formula  space group  system  method  remark  result
monoclinic hafnium oxide  P21/c  indium-for-hafnium substitution neighboring a sulfur-for-oxygen substitution, charge 0, spin 1/2, on the O site with 3 Hf at a mean 2.08 Å, about C1 symmetry, nucleus: O with 3 Hf at 2.08 to 2.14 Å, 2.99 Å from the atom with the most spin  DD-PBE0 on HSE06 geometries  this charge is never the stable one  isotropic ¹⁷O hyperfine coupling a -6.83 MHz; axial ¹⁷O hyperfine coupling b (A∥ = a + 2b) -4.17 MHz; quadrupole coupling eQVzz/h of ¹⁷O 1.83 MHz; net spin on the atom (in its Voronoi cell) 0.028 electrons
clean copper (111) surface  -  reaction NH2* → NH* + H* (ligand's decomposition on a metal; following NH3 → NH2* + H), 0.88 nm² cell  r²SCAN+rVV10  not checked against measurements  activation barrier 1.42 eV; reverse barrier 0.96 eV
interfacial Cr in the Rh(111)/Ti-TiN(111) coincidence interface (Ti-terminated TiN)  -  one solute atom per 1.00 nm², matched at 16:13 surface cells, rotated by 13.9°, TiN strained by -0.4% and -0.4%  DFT (r2SCAN)  not checked against measurements; an idealized interface, with no sites tried inside the TiN; the conductor would break within itself first  free-surface segregation energy from a substitutional site in bulk Rh (negative if bound) (solute on the Rh fracture surface) -0.26 eV
wurtzite ZnO  P63mc  Ag on Zn's site next to Ga on Zn's site, charge 0, atom: Ag with 4 O at 2.24 to 2.37 Å, part of the defect  HSE06 ΔSCF on r²SCAN geometries  such values missed their lab check, which had only other elements  core-level Ag 3d binding-energy shift (relative to Ag on Zn's site at charge -1) 0.51 eV
α-cristobalite SiO2(101) with 4.9 single silanols per nm²  -  reaction O-Y(MeCp)2* + H2O → O-Y(MeCp)(OH)* + MeCpH (co-reactant's ligand exchange; following O-H* + Y(MeCp)3 → O-Y(MeCp)2* + MeCpH; the grafted Y is bonded to one O and one OH of the surface), 1.63 nm² cell  rev-vdW-DF2//r²SCAN+rVV10  not checked against measurements  reaction energy (from the separated reactants to the separated products) 0.70 eV; reaction energy (from the separated reactants to the separated products, at the best site found) -0.13 eV; reaction energy (from the separated reactants to the adsorbed products, before desorption) -0.47 eV; desorption energy of the gaseous product 1.16 eV
amorphous As2Se3  -  reaction As-As + H2 → As-H + H-As of one molecule with one As-As bond, at one 2.54 Å bond picked for a low product, with the attacked As bonded to 2 Se and 1 As, and the leaving As to 2 Se and 1 As at angles of 84° and 114° to the bond  transition-state theory on r²SCAN+rVV10  not checked against measurements; a learned potential made the glass; may be several orders of magnitude too high; rough, as the saddle's unstable mode wasn't resolved; a higher saddle may lie on the way; no tunnelling or back reaction  log10 of the rate constant in s⁻¹ (once the molecule is beside the bond, 25 °C) -17.5; log10 of the rate per bond in s⁻¹ (in equilibrium with the gas at 1 bar, 25 °C) -24.5
bare 4H-SiC(11-20)  -  recoil ejection of C from the surface, kick along the outward normal to the C atom, which has 4 C-Si bonds to the surface and lies 1.56 Å below the highest atom, 1.07 nm² cell at 0 K  r²SCAN+rVV10 on r²SCAN geometries  not checked against measurements  frozen-atom removal energy (to take neutral C far away with every atom frozen) 11.95 eV
short-circuited Fe/KNbO3/Fe heterostructure (tetragonal P4mm film, all layers (001)-oriented)  -  17 cation planes thick, ending in KO, bcc Fe strained to fit the film, abrupt single-domain model  r²SCAN+rVV10  not checked against measurements; sensitive to the k-mesh; carriers spilled into the film in r2SCAN+rVV10, so barriers and fields reflect a pinned band edge, not the interface  electric displacement field in the film's middle 22.4 μC/cm²
H-Si(110) surface with each top Si atom singly terminated  -  etch step (*Si)(*SiH)2Si(NH2) + HF(g) → (*Si)(*SiH)SiF(NH2) + *SiH2 (HF breaking the Si-Si chain bond), 1.25 nm² cell  r²SCAN+rVV10  this method missed its lab check on barriers  activation barrier (from the adsorbed state) 1.97 eV; transition-state energy (relative to the separated reactants) 1.45 eV; reverse barrier 1.58 eV
gaseous PdCl2(cod)  -  name: dichloro(1,5-cyclooctadiene)palladium  binary-encounter-Bethe (BEB) theory on G0W0 levels//ωB97X-D3(BJ)  not checked against measurements  electron-impact ionization rate coefficient (Maxwellian electrons, kT = 2 eV) 1.1e-15 m³/s; electron-impact ionization rate coefficient (Maxwellian electrons, kT = 3 eV) 8.4e-15 m³/s; electron-impact ionization rate coefficient (Maxwellian electrons, kT = 5 eV) 5.1e-14 m³/s; electron-impact ionization rate coefficient (Maxwellian electrons, kT = 10 eV) 2.5e-13 m³/s
reaction Ni(dmap)2* → Ni(dmap)* + dmap* on Al/Ni-terminated NiAl(110) precovered with 4.9 C2H5 per nm²  -  1.64 nm² cell, dmap: 1-dimethylamino-2-propoxide  r²SCAN+rVV10//rev-vdW-DF2  the same calculation in rev-vdW-DF2 missed its lab check on clean surfaces' barriers; the layer rearranges into a higher form than its reference, and a lower one may exist; the clean surface was searched harder than the layer; the saddle is mainly another motion than the bond's breaking; it binds differently on the clean surface; DFT didn't follow the whole path; the clean surface's value is doubtful  energy of the transition state less that on the clean surface, both relative to the gas 1.25 eV
reaction 2 NiCp2(g) + 3 AlI3(g) + 13/2 H2(g) → Ni2Al3(s) + 4 CpH(g) + 9 HI(g)  -  -  ωB97M(2) with measured sublimation enthalpies and rev-vdW-DF2's formation energy of the solid  the same calculation in ωB97M-V missed its lab check  reaction enthalpy at 298 K 5.89 eV
amorphous In-Ga oxide (In:Ga = 1:1)  -  In atom (bonded to 5 O; 3.45 Å from the defect) at an O vacancy (charge 0; the missing O was bonded to 3 Ga; nearest metals Ga at 1.4 Å, Ga at 1.9 Å, Ga at 2.3 Å, In at 3.4 Å and Ga at 3.7 Å)  HSE06 on r²SCAN geometries  such values missed their lab check, which had only other elements; a learned potential made the glass  quadrupole coupling C_Q of ¹¹⁵In -155 MHz
alpha-alumina  R-3c  interstitial rhodium atom, charge 0, spin 1/2, about C1 symmetry, nucleus: O with 4 Al at 1.89 to 2.01 Å and 1 Rh at 2.41 Å, 2.41 Å from the atom with the most spin  DD-PBE0 on HSE06 geometries  the sign means little, as η is near 1  quadrupole coupling eQVzz/h of ¹⁷O -1.60 MHz
distorted cubic TaN(100) without adsorbates  -  O atom (bonded to 2 O) of intact adsorbed O3, coverage 0.65 per nm²  r²SCAN on r²SCAN+rVV10 geometries  the thin slab distorts; the surface is metastable, as it has a lower form; at best metastable, as a reacted form is lower  Bader charge of O (ground state) -0.05 e; Bader charge of O (with the core hole, counting its charge) -0.07 e; adsorbate's gain of Bader electrons with the core hole (which overstates the charge transfer) 0.92
a single Ti adatom at a close-packed step of fcc Co(100)  -  -  transition-state theory on r²SCAN+rVV10 with RPBE's prefactor  this method missed its lab check on barriers  rate per path of descending the step by a hop (25 °C) 1.7 s⁻¹; rate per path of descending the step by a hop (100 °C) 480 s⁻¹; rate per path of descending the step by a hop (250 °C) 300000 s⁻¹; rate per path of descending the step by a hop (400 °C) 1.1e+07 s⁻¹
gaseous CeC16H36O4 in the saturated vapor over solid Ce2(OtBu)8  -  molecular crystal, space group P21/c, 2 formula units per primitive cell  r²SCAN+rVV10//rev-vdW-DF2  the same calculation in rev-vdW-DF2 missed its lab check on differences between like compounds; melting and decomposition are ignored; a very soft mode may overstate the entropy and pressure  mole fraction (at the temperature where the vapor pressure is 1 Torr) 1
baddeleyite (zirconia)  -  gallium-for-zirconium substitution neighboring a niobium-for-zirconium substitution, charge -1, spin 1/2, about C1 symmetry, nucleus: Zr with 7 O at 2.06 to 2.27 Å, 3.43 Å from the atom with the most spin  DD-PBE0 on HSE06 geometries  not checked against measurements  quadrupole coupling eQVzz/h of ⁹¹Zr -23.2 MHz
Ge(111):Cl (1 ML Cl on the top Ge atoms) after adsorption of 2.4 O per nm²  -  1.25 nm² cell  RPBE//r²SCAN+rVV10  a rebuilt layer, which a real surface needn't reach; r2SCAN+rVV10 missed its lab check on level shifts  shift of the vacuum level from the unmodified surface (against the potential deep in the slab) -0.06 eV
gaseous MnCp(CO)2(PH3)  -  name: dicarbonyl(cyclopentadienyl)(phosphine)manganese  ωB97M-V//ωB97X-D3(BJ)  -  change in the cation's energy on relaxing from the neutral's geometry -0.41 eV
In-Ga-Zn oxide (amorphous, 3:1:1 metal atomic ratio)  -  O atom (bonded to 1 In and 3 Zn; 3.25 Å from the defect) at an O vacancy holding one H (charge +1; as H on metal; the missing O was bonded to 2 In and 2 Zn; nearest metals Zn at 1.9 Å, Zn at 1.9 Å, In at 2.1 Å, In at 2.5 Å and Zn at 3.7 Å)  HSE06 on r²SCAN geometries  such values missed their lab check; a learned potential made the glass  quadrupole coupling C_Q of ¹⁷O -1.21 MHz
regular Si-O bond near the interface of HfO2/nitrided SiO2 on Si(001)  -  1.4 Å into the amorphous SiO2 from interface 2, the first interface of SiO2 with HfO2, total charge 0, reaction: Si-O + H2O → Si-OH + H-O  DFT (r2SCAN)  one path at one site in one model; the reactants have a lower arrangement; not checked against measurements  energy of the initial state relative to the neutral site alone and H2O in the gas -0.25 eV
clean AlN(11-20)  -  reaction GaCl3(g) → GaCl2* + Cl* (dissociative adsorption; GaCl2 goes to the Al atom and Cl to the N atom) at two bonded surface atoms (bare Al and bare N), 1.07 nm² cell  r²SCAN+rVV10  not checked against measurements; other bonds change too  reaction energy (from the separated reactants to the product) -0.99 eV
bare ruthenium (0001) substrate  -  band of the C-H stretch of CH3 bonded to N (the highest in wavenumber of 7 such; 2 modes per cell) at the reacting site after the step Ta(NMe2)5 → Ta(NMe2)4* + NMe2*, 1.0 nm² cell  r²SCAN+rVV10  the product may have lower forms  mean length of the stretching bonds 1.084 Å; Cartesian force constant between the bond's two atoms (along the bond) 31.2 eV/Å²
C-type yttrium oxide  -  interstitial nickel atom, in the lowest form on its migration path  DFT (PBEsol)  not checked against measurements  lowest principal value of the elastic dipole (positive if it expands the crystal) (charge 0) 7.1 eV; middle principal value of the elastic dipole (positive if it expands the crystal) (charge 0) 9.3 eV; highest principal value of the elastic dipole (positive if it expands the crystal) (charge 0) 11.5 eV
gaseous SiH(NH2)2  -  name: diamidohydridosilicon  G0W0@ωB97X-D3(BJ)//ωB97X-D3(BJ)  not checked against measurements  binding energy of occupied level 7 (counted from the highest, with levels of like energy grouped) 13.2 eV; binding energy of occupied level 8 (counted from the highest, with levels of like energy grouped) 14.4 eV; binding energy of occupied level 9 (counted from the highest, with levels of like energy grouped) 16.8 eV; binding energy of occupied level 10 (counted from the highest, with levels of like energy grouped) 17.1 eV; binding energy of occupied level 11 (counted from the highest, with levels of like energy grouped) 17.6 eV; binding energy of occupied level 12 (counted from the highest, with levels of like energy grouped) 26.5 eV
bare Al(111) slab  -  Ga atom (in C4H10Ga; bonded to 2 C, and to 3 Al of the surface) of reacted GaEt3 (split into C4H10Ga (on Al) and C2H5 (on Al)), coverage 0.91 per nm²  r²SCAN ΔSCF on r²SCAN+rVV10 geometries  not checked against measurements; other products may be lower  core-level Ga 2p3/2 binding-energy shift (relative to Ga bonded to 3 C in gaseous GaEt3, after adding the adsorbate-free surface's work function) -2.59 eV; initial-state part of the Ga 2p3/2 shift (relative to Ga bonded to 3 C in gaseous GaEt3, after adding the adsorbate-free surface's work function) 0.63 eV; final-state (screening) part of the Ga 2p3/2 shift (relative to Ga bonded to 3 C in gaseous GaEt3, after adding the adsorbate-free surface's work function) -3.22 eV
interstitial H in amorphous In-Ga-Zn oxide (In:Ga:Zn = 4:1:1)  -  -  hybrid DFT (HSE06)  a learned potential made the glass; not checked against measurements; the RPA puts such levels lower in energy  standard deviation over sites of the transition level (+1/-1, counting only the hydride at -1) 0.18 eV
reaction Rh(acac)(cod)* → Rh(CH3C(O)CHC(CH2)O)(cod)* + H* on Rh(211) precovered with 1.1 acac per nm²  -  1.78 nm² cell, acac: acetylacetonate, cod: 1,5-cyclooctadiene  optB88-vdW//rev-vdW-DF2  the same calculation in rev-vdW-DF2 missed its lab check on clean surfaces' barriers; the clean surface was searched harder than the layer  energy of the transition state less that on the clean surface, both relative to the gas -0.11 eV
amorphous oxide of Ga and Zn in the atomic ratio 2:1  -  O atom (bonded to 2 Ga and 1 Zn; 3.05 Å from the defect) at an O vacancy (charge 0; the missing O was bonded to 3 Ga; nearest metals Ga at 1.4 Å, Ga at 1.6 Å, Ga at 2.0 Å, Zn at 3.4 Å and Ga at 3.5 Å)  DFT (r2SCAN)  such values missed their lab check; a learned potential made the glass  quadrupole coupling C_Q of ¹⁷O 5.41 MHz; field-gradient asymmetry η 0.25
the reaction SiH3Cl* → SiH3* + Cl* on Si-terminated C54-TiSi2(111) precovered with 3.7 N(CH3)2 per nm²  -  1.36 nm² cell  r²SCAN+rVV10//rev-vdW-DF2  the same calculation in rev-vdW-DF2 missed its lab check on clean surfaces' barriers; the layer rearranges into a higher form than its reference, and a lower one may exist  reverse activation barrier from the separately adsorbed products 0.99 eV; energy of the transition state relative to the gas-phase reactant 0.47 eV; energy of the transition state less that on the clean surface, both relative to the gas 0.53 eV
H interstitial in 3:1:2 (In:Si:Zn) amorphous In-Si-Zn oxide  -  mean over sites  hybrid DFT (HSE06)  a learned potential made the glass; not checked against measurements; the RPA puts such levels lower in energy; some of its traps are shallow in r2SCAN, and may ionise in a larger cell  transition level below conduction band (+1/-1) -0.55 eV; transition level below conduction band (+1/-1, after any downhill hop at each charge) -0.55 eV